Simulation summary

With DFT-LDA, we obtain for the monoclinic Nb₃CN₂ (100) surface [C2/m] (14.1 Å thin film) a DOS within ~0.2 eV of E_F of 0.434 states/eV per atom.
Calculations on hexagonal Nb₃TiC₂N₂ [P6̄m2] with WC yield a DOS within ~0.2 eV of E_F of 0.431 states/eV per atom.
Calculations on IrPtGeSi [Pmn21] with PW91 yield a DOS within ~0.2 eV of E_F of 0.142 states/eV per atom.
Calculations on the fcc calcium (110) surface [Fm3̄m] (9.6 Å thin film) with GGA-PBE yield a DOS within ~0.2 eV of E_F of 1.379 states/eV per atom.
Calculations on tetragonal cupric oxide [P4₂/mmc] with GGA-PBE yield a DOS within ~0.2 eV of E_F of 0.547 states/eV per atom and an average Fermi velocity of 3.020 10⁵ m/s.
With r²SCAN+D3(BJ), we obtain for the (010) surface of Ga [Cmce] (11.6 Å film) (remark: doubtful) a DOS within ~0.2 eV of E_F of 0.561 states/eV per atom.
With GGA-PBEsol, we obtain for the hexagonal molybdenum phosphide (112̄0) surface (9.7 Å thin film) a DOS within ~0.2 eV of E_F of 0.906 states/eV per atom.
With r²SCAN, we obtain for the hexagonal Nb₄C₂PS (112̄0) surface [P6̄m2] (8.3 Å thin film) a DOS within ~0.2 eV of E_F of 0.566 states/eV per atom.
Calculations on a slab model of the (001) surface of Sn₄Au (ca. 10 Å thick, outermost tin exchanged for bismuth) with GGA-PBEsol (remark: doubtful) yield a DOS within ~0.2 eV of E_F of 0.375 states/eV per atom.
Calculations on a slab model of the (101) surface of cobalt distannide (ca. 8 Å thick, outermost tin exchanged for bismuth) with GGA-PBE yield a DOS within ~0.2 eV of E_F of 0.817 states/eV per atom.
Calculations on the hexagonal sodium nitride (112̄0) surface [P6/mmm] (8.9 Å thin film) with GGA-PBEsol yield a DOS within ~0.2 eV of E_F of 0.335 states/eV per atom.
Calculations on the (001) surface of rock-salt ZrN [Fm-3m] (9.1 Å film) with DFT-LDA yield a DOS within ~0.2 eV of E_F of 0.422 states/eV per atom.
With GGA-PBE, we obtain for a slab model of the (001) surface of VTa₂C₃ (~14 Å slab cut parallel to {110} of the cubic parent structure, with Mo occupying the outermost Ta sites) a DOS within ~0.2 eV of E_F of 0.500 states/eV per atom.
Calculations on tetragonal Cu₃Se₂ [P4̄2₁m] with optB88-vdW yield a DOS within ~0.2 eV of E_F of 0.848 states/eV per atom.
With DFT-LDA, we obtain for a freestanding sheet of trigonal zirconium ditelluride [P3̄m1] (5L) a DOS within ~0.2 eV of E_F of 0.343 states/eV per atom.
Calculations on the orthorhombic WTi₂Si₆ (001) surface [C222] (12.9 Å thin film) with GGA-PBEsol yield a DOS within ~0.2 eV of E_F of 0.612 states/eV per atom.
With DFT-LDA, we obtain for a sheet of NbS2 [R-3m] (2 layers) a DOS within ~0.2 eV of E_F of 0.584 states/eV per atom.
With vdW-DF-C09, we obtain for the orthorhombic WVN₂ (100) surface [Imm2] (5.6 Å thin film) a DOS within ~0.2 eV of E_F of 0.698 states/eV per atom.
With GGA-PBE, we obtain for rhombohedral TaZrC₂ [R3̄m] a DOS within ~0.2 eV of E_F of 0.275 states/eV per atom and an average Fermi velocity of 7.460 10⁵ m/s.
With PW91, we obtain for rhombohedral ordered In₀.₅Ga₀.₅Bi [R3̄m] a DOS within ~0.2 eV of E_F of 0.633 states/eV per atom and an average Fermi velocity of 9.116 10⁵ m/s.
Calculations on the hexagonal iron palladium (101̄0) surface [P6₃/mmc] (9.2 Å thin film) with GGA-PBEsol yield a DOS within ~0.2 eV of E_F of 0.811 states/eV per atom, a spin polarisation near the Fermi level of -61.96 % and a maximum local spin moment of 2.972 μB.
Calculations on a sheet of NiSb2Te4 [R-3m] (1 layer) with rev-vdW-DF2 yield a DOS within ~0.2 eV of E_F of 0.707 states/eV per atom.
With GGA-PBEsol, we obtain for tetragonal NiCo₃ [P4/mmm] a DOS within ~0.2 eV of E_F of 1.087 states/eV per atom, an average Fermi velocity of 3.060 10⁵ m/s, a spin polarisation near the Fermi level of -72.10 %, an isotropic shear modulus μ (Hill approximation) of 112.0 GPa, an E_VRH of 290.5 GPa and a C11 of 430.4 GPa.
With DFT-LDA, we obtain for monoclinic ordered FeGe₀.₅Si₀.₅ [P2₁] a DOS within ~0.2 eV of E_F of 0.811 states/eV per atom, a spin polarisation near the Fermi level of -74.48 % and a maximum local spin moment of 1.166 μB.